{"formula": "HfSSe(S-Hf-Se)/SnS2 in AbC CbA stacking, HfSSe on top and its atoms listed from the bottom", "case": "anion positions in capital letters, lowest plane first, strained to remove the lattice mismatch", "xc": "HSE06-D3(BJ) on r2SCAN+rVV10 geometries", "remark": "not checked against measurements; sensitive to the layer spacing, which this method didn't relax", "energy relative to AbC AcB stacking [meV per unit cell]": 98.79}